Relaxed structures from a DFT study of N on O's site next to W on Hf's site in HfZrO4 (Pc); polar orthorhombic phase, Hf and Zr in alternate (001) planes, on the O site with 2 Hf and 2 Zr at a mean 2.19 Å

They can include metastable forms, forms that only their symmetry keeps from distorting, and reference structures, such as a clean host or a free molecule. Many lattices were held, and may come from another functional. Learned potentials proposed many of the starting structures, and made any amorphous part.

A supercell with the defect (23 Hf, 1 N, 95 O, 1 W and 24 Zr atoms, charge -1, net moment 2 μB), relaxed in HSE06:
144
Lattice="-5.2731 -10.1022 5.0861 -5.25 5.0511 -10.1482 5.2808 -5.0511 -10.1641" pbc="T T T"
Zr -0.084 -1.134 -17.718
O -1.403 -4.887 -16.484
O -1.402 0.173 -16.491
O -0.723 -2.223 -15.943
Hf -2.439 -6.245 -15.204
Hf 0.199 -3.876 -15.225
Hf -2.421 -1.171 -15.229
O -3.8 -5.215 -13.958
O -1.177 -4.86 -13.962
O -3.813 -0.178 -13.964
O -1.182 0.213 -13.984
O -4.532 -7.895 -13.489
O -1.904 -7.217 -13.417
O -4.542 -2.862 -13.422
O 0.708 -2.877 -13.418
O -1.917 -2.155 -13.416
Zr -0.152 -6.243 -12.685
Zr -2.769 -3.858 -12.685
Zr 2.487 -3.857 -12.691
Zr -0.141 -1.172 -12.696
Zr -2.773 1.184 -12.689
Zr -2.821 -8.956 -12.649
Zr -5.389 -6.276 -12.647
N -4.016 -10.248 -11.371
O -1.346 -9.897 -11.418
O -4.04 -5.202 -11.406
O 1.23 -5.228 -11.411
O -1.404 -4.862 -11.407
O 3.868 -4.873 -11.425
O -4.033 -0.174 -11.404
O -1.4 0.182 -11.417
O -3.377 -7.836 -10.908
O -5.982 -7.298 -10.859
O -0.709 -7.237 -10.858
O 1.925 -2.853 -10.871
O -3.344 -2.841 -10.868
O -5.982 -2.204 -10.88
O -0.708 -2.194 -10.871
O -3.339 2.197 -10.87
Hf -2.468 -11.243 -10.181
Hf 0.197 -8.925 -10.157
Hf 0.194 -3.873 -10.151
W -5.02 -8.964 -10.128
Hf -2.446 -6.221 -10.146
Hf 2.834 -6.23 -10.143
Hf -5.074 -3.868 -10.14
Hf -2.436 -1.172 -10.146
Hf -5.068 1.191 -10.127
O -1.204 -9.913 -8.896
O -3.814 -5.221 -8.883
O 1.448 -5.23 -8.89
O -6.438 -4.881 -8.879
O -1.181 -4.864 -8.88
O 4.085 -4.861 -8.899
O -3.813 -0.175 -8.881
O -6.448 0.171 -8.88
O -1.176 0.176 -8.893
O -3.846 -10.298 -8.845
O -4.531 -7.919 -8.423
O 3.329 -7.242 -8.368
O 0.715 -2.868 -8.353
O -7.182 -2.189 -8.355
O -1.934 -12.274 -8.336
O 0.7 -7.925 -8.349
O -7.19 -7.217 -8.318
O -1.926 -7.224 -8.345
O -4.552 -2.866 -8.343
O -1.922 -2.177 -8.347
O -4.549 2.184 -8.334
Zr -0.161 -11.29 -7.617
Zr -2.777 -8.921 -7.611
Zr 2.488 -8.906 -7.604
Zr -5.402 -6.247 -7.612
Zr -0.147 -6.24 -7.61
Zr -8.043 -3.873 -7.612
Zr -2.778 -3.861 -7.603
Zr 2.499 -3.875 -7.614
Zr -5.418 -1.184 -7.595
Zr -0.142 -1.187 -7.61
Zr -2.787 1.196 -7.599
O -4.042 -10.279 -6.317
O 1.209 -10.285 -6.333
O -1.413 -9.917 -6.328
O -9.301 -5.235 -6.342
O -4.042 -5.231 -6.331
O 1.222 -5.233 -6.336
O -6.668 -4.872 -6.335
O -1.41 -4.871 -6.328
O -4.044 -0.19 -6.327
O -1.408 0.175 -6.338
O -0.723 -12.303 -5.812
O -3.362 -7.892 -5.825
O 1.906 -7.901 -5.799
O -5.976 -7.256 -5.805
O -0.721 -7.253 -5.797
O -8.613 -2.855 -5.816
O -3.35 -2.855 -5.791
O 1.904 -2.857 -5.803
O -5.982 -2.205 -5.788
O -0.722 -2.201 -5.801
O -3.34 2.17 -5.778
Hf 0.187 -13.981 -5.091
Hf -2.44 -11.282 -5.063
Hf -5.077 -8.927 -5.061
Hf 0.186 -8.933 -5.065
Hf -7.705 -6.225 -5.071
Hf -2.446 -6.232 -5.071
Hf -5.085 -3.878 -5.061
Hf 0.184 -3.877 -5.076
Hf -2.452 -1.173 -5.071
O -3.814 -10.277 -3.805
O -1.178 -9.939 -3.796
O -9.093 -5.232 -3.837
O -3.819 -5.229 -3.808
O -6.454 -4.889 -3.813
O -1.191 -4.875 -3.81
O -3.826 -0.185 -3.804
O -1.194 0.181 -3.818
O -1.928 -12.285 -3.266
O -4.547 -7.92 -3.276
O -7.187 -7.234 -3.273
O -1.924 -7.24 -3.28
O -4.557 -2.876 -3.264
O 0.707 -2.867 -3.281
O -1.925 -2.182 -3.279
Zr -2.775 -8.927 -2.519
Zr -5.415 -6.234 -2.526
Zr -0.15 -6.232 -2.531
Zr -2.782 -3.864 -2.529
Zr -0.155 -1.181 -2.541
O -4.051 -10.281 -1.257
O -4.028 -5.239 -1.252
O -1.41 -4.868 -1.253
O -1.417 -9.946 -1.241
O -3.357 -7.904 -0.72
O -5.999 -7.251 -0.733
O -3.359 -2.85 -0.723
O -0.723 -2.2 -0.732
Hf -2.442 -11.307 0.014
Hf -5.093 -8.92 0.003
Hf -2.456 -6.222 0.008
O -3.832 -10.28 1.257
O -3.836 -5.226 1.27
O -4.572 -7.919 1.797
